First-principles data

Compound  Symmetry  Case  Method  Volume per atom [A^3/atom]
BiGa2Al3As6  P3m1  -  PBEsol+SOC  24.6
rhombohedral Ba<sub>2</sub>SSe  No. 160  -  PET-MAD-S 1.6 (machine-learned potential)  34.6
CdHg2Zn2S5  R3m  -  r²SCAN+D3(BJ)  22.8
tetragonal Pb<sub>4</sub>S<sub>2</sub>SeTe  No. 119  pressurized to 1.5 GPa  GGA-PBEsol  27.7